Simulation summary

Compound & Case & Theory & Remark & Result \\
\hline
Cl-doped amorphous Ga-Zn-O (one Cl_O, Ga:Zn = 2:1) & charge -1, as a chloride ion, with two electrons trapped near it, with Cl bonded to Ga at 2.23 Å, Zn at 2.44 Å & DFT-r2SCAN & a learned potential made the glass & highest harmonic wavenumber of the defect's atoms, with the host held 326 cm-1; Bader charge of that Cl -0.64 e \\
interstitial Cl in amorphous InGaZnO4 & charge -1, as a chloride ion, with Cl bonded to Zn at 2.42 Å, In at 2.95 Å, In at 2.96 Å & DFT-r2SCAN & a learned potential made the glass & highest harmonic wavenumber of the defect's atoms, with the host held 247 cm-1; Bader charge of that Cl -0.71 e \\
interstitial F in amorphous In-Ga-Zn-O with an In:Ga:Zn atomic ratio of 5:1:3 & charge -1, as a fluoride ion, with F bonded to In at 2.16 Å, In at 2.23 Å, Zn at 2.30 Å & DFT-r2SCAN & a learned potential made the glass & highest harmonic wavenumber of the defect's atoms, with the host held 396 cm-1; Bader charge of that F -0.81 e \\
Cl-doped amorphous In-Ga-O (one Cl_O, In:Ga = 1:1) & charge -1, as a chloride ion, with two electrons trapped near it, with Cl bonded to In at 2.63 Å, In at 2.66 Å & DFT-r2SCAN & a learned potential made the glass; the ion has left its site, so it's more like an interstitial near a neutral vacancy & highest harmonic wavenumber of the defect's atoms, with the host held 232 cm-1; Bader charge of that Cl -0.71 e \\
Cl on O's site in amorphous Ga-Zn oxide (Ga:Zn = 1:5) & charge -1, as a chloride ion, with two electrons trapped near it, with Cl bonded to Zn at 2.38 Å, Zn at 2.41 Å, Zn at 2.60 Å, Zn at 2.77 Å & DFT-r2SCAN & a learned potential made the glass; in a larger cell the conduction band may take its electrons & highest harmonic wavenumber of the defect's atoms, with the host held 252 cm-1; Bader charge of that Cl -0.67 e \\
interstitial F in amorphous In-Ga oxide (In:Ga = 1:5) & charge -1, as a fluoride ion, with F bonded to Ga at 1.96 Å, In at 2.23 Å & DFT-r2SCAN & a learned potential made the glass & highest harmonic wavenumber of the defect's atoms, with the host held 396 cm-1; Bader charge of that F -0.81 e \\
F_O in amorphous In-Ga-Zn-O (In:Ga:Zn = 3:1:1) & +1 charge state, F as fluoride coordinated to Zn (2.05 Å) and In (2.18 Å) & DFT-r2SCAN & a learned potential made the glass & highest harmonic wavenumber of the defect's atoms, with the host held 362 cm-1; Bader charge of that F -0.80 e \\
interstitial Cl in amorphous In-Ga-Zn-O with an In:Ga:Zn atomic ratio of 10:1:1 & charge -1, as a chloride ion, with Cl bonded to In at 2.65 Å, In at 2.69 Å, In at 2.99 Å, In at 3.00 Å & DFT-r2SCAN & a learned potential made the glass & highest harmonic wavenumber of the defect's atoms, with the host held 230 cm-1; Bader charge of that Cl -0.70 e \\